Calculated properties

Task: estimate the r2SCAN result for neutral antisite germanium on the silicon sublattice (site 8 of 8) in Si2CGe (Cm, monoclinic) (48 atoms per supercell).
Answer: near-Fermi-level density of states (DOS, window half-width ≈ 0.4 eV) 0.147 states/eV per atom

Task: estimate the rVV10 result for Si substituting for Ga in GaAlTe2 (P-6m2) (1 in 8).
Answer: calculated electronic gap between occupied and empty levels 0.000 eV

Task: estimate the HSE06 result for In substituting for Cd in CuCd2GaTe4 (I-42m) (1 in 8).
Answer: substitutional energy 1.2 eV

Task: estimate the HSE06+D3(BJ) result for TiNbS4 (P2/m, monoclinic).
Answer: calculated bandgap energy 0.0 eV

Task: estimate the SevenNet-l3i5 (machine-learned potential) result for Sc4Nb4BiAs3 (Amm2, orthorhombic).
Answer: atomic volume 20 Å³ per atom

Q: What does HSE06 give for a neutral Cr vacancy in FrCrN2 (Fd-3m) (32-atom cell)?
A: The near-Fermi-level density of states (DOS, window half-width ≈ 0.4 eV) is 0.160 states/eV per atom.

Q: What does HSE06 give for Li3Ca3Zn5Sn (Imm2, orthorhombic)?
A: The atomic volume is 22 Å³ per atom.

Q: What does EAM (force field) give for Pt5Ag (Pm)?
A: The atomic volume is 15 Å³ per atom.

Q: What does r2SCAN-L give for a ScRu2P2(100) slab (I4/mmm, tetragonal) (slab thickness = 7.9 Å)?
A: The calculated bandgap energy is 0.0 eV.

Q: What does TM give for an Ag3SeF2(010) slab (Immm, orthorhombic) (slab thickness = 7.7 Å) (remark: doubtful)?
A: The work function φ is 5.0 eV.

Q: What does HSE06 give for W4SeS2Te5 (Cm, monoclinic) (remark: doubtful: it includes the strain energy of another functional's geometry)?
A: The mixing energy relative to W4Se3Te5 and W4S3Te5 in the Cm structure is 0.721 meV atom⁻¹.

Task: estimate the r2SCAN result for Si substituting for Ga (site 2 of 3) in Ba2PtPd3Ga4 (C222) (1 in 12).
Answer: near-Fermi-level density of states (DOS, window half-width ≈ 0.4 eV) 0.499 states/eV per atom

Q: What does r2SCAN+SOC give for Ge substituting for Ga in GaSiTe4 (I-4) (1 in 8)?
A: The near-Fermi-level density of states (DOS, window half-width ≈ 0.4 eV) is 0.549 states/eV per atom.

Task: estimate the PET-MAD-S 1.6 (machine-learned potential) result for a cesium-on-rubidium substitution (8-fold site) in Rb4CdCl6 (R-3c, rhombohedral) (1 out of 16).
Answer: substitutional energy -0.1 eV

Task: estimate the WC result for a MnCoSn4(100) slab (I422, tetragonal) (slab thickness = 12.9 Å) (remark: doubtful: it includes the strain energy of another functional's geometry).
Answer: surface formation energy 1.0 J/m2

Q: What does TPSS give for neutral antisite silver on the aluminum sublattice in YAuAgAl (F-43m, cubic) (32 atoms per supercell)?
A: The near-Fermi-level density of states (DOS, window half-width ≈ 0.4 eV) is 0.419 states/eV per atom.

Task: estimate the PBEsol result for FeCo3Si2 (C2/m).
Answer: near-Fermi-level density of states (DOS, window half-width ≈ 0.4 eV) 0.904 states/eV per atom, degree of spin polarisation around E_F -37.77 %, maximum local spin moment 2.441 μB and mixing energy relative to Fe2Si and Co2Si in the P-3m1 structure 0.661 meV atom⁻¹

Q: What does PET-OMat-S (machine-learned potential) give for a neutral Zn-on-Te antisite (next to 3 Mg and 1 Zn) in MgZn2SeTe2 (P3m1) (24-atom cell, from the pure elements)?
A: The formation enthalpy is 3.4 eV.

Task: estimate the PET-MAD-S 1.6 (machine-learned potential) result for Y2Cu3Al2 (C2/m, monoclinic).
Answer: Debye temperature (elastic) 324.0 K

Q: What does vdW-DF-cx give for a tantalum-on-zirconium substitution (next to 6 Cu and 6 P) in Zr3Fe2Cu2P4 (P-3m1, trigonal) (1 out of 9)?
A: The near-Fermi-level density of states (DOS, window half-width ≈ 0.4 eV) is 0.501 states/eV per atom.

Task: estimate the r2SCAN result for a GeSiO4(010) slab (Cmmm, orthorhombic) (slab thickness = 12.3 Å).
Answer: surface formation energy 1.2 J/m2

Q: What does optB88-vdW give for a neutral Au interstitial in CaAuAl (Pnma) (24-atom cell, from the pure elements) (remark: doubtful: it includes the strain energy of another functional's geometry)?
A: The formation enthalpy is 1.3 eV.

Task: estimate the HISS result for Sn substituting for Pb in Yb2Au2Pb (P4/mbm) (1 in 6).
Answer: near-Fermi-level density of states (DOS, window half-width ≈ 0.4 eV) 0.355 states/eV per atom

Q: What does MACE-MPA-0 (machine-learned potential) give for a neutral hafnium-site vacancy in Hf4NiSi (P4/mcc, tetragonal) (24-atom cell, chemical potentials of the pure elements)?
A: The formation enthalpy is 3.1 eV.

Q: What does HLE16 give for a titanium-on-bismuth substitution in mullite-type Bi2Al4O9 (1 out of 4)?
A: The calculated electronic gap between occupied and empty levels is 0.755 eV.

Q: What does r2SCAN give for Fe16InGa (C2/m, monoclinic)?
A: The near-Fermi-level density of states (DOS, window half-width ≈ 0.4 eV) is 0.672 states/eV per atom, the degree of spin polarisation around E_F is -51.72 % and the maximum local spin moment is 2.865 μB.

Q: What does HSE06 give for a neutral Zn vacancy in IrZnGa (P-62m) (27-atom cell, from the pure elements) (remark: doubtful: it includes the strain energy of another functional's geometry)?
A: The formation enthalpy is 1.7 eV.

Q: What does LDA+U give for a neutral rubidium-site vacancy in RbCrI3 (P-1, triclinic) (30 atoms per supercell)?
A: The cell spin magnetic moment is 23 μB and the maximum local spin moment is 3.837 μB.

Q: What does rVV10 give for a neutral hafnium-site vacancy (site 2 of 2) in Hf3PtSe8 (P-3m1, trigonal) (36 atoms per supercell)?
A: The near-Fermi-level density of states (DOS, window half-width ≈ 0.4 eV) is 0.366 states/eV per atom.

Task: estimate the PBEsol result for a ScTlGeCl6(11-20) slab (P312, trigonal) (slab thickness = 10.0 Å).
Answer: surface formation energy 0.2 J/m2

Q: What does PET-MAD-S 1.6 (machine-learned potential) give for Hf2Zr2SiC2 (Cmcm, orthorhombic)?
A: The formation enthalpy is -0.9 eV atom⁻¹.

Q: What does HSE06 give for SrCu3O4 (Cmmm) (remark: doubtful)?
A: The maximum local spin moment is 0.651 μB.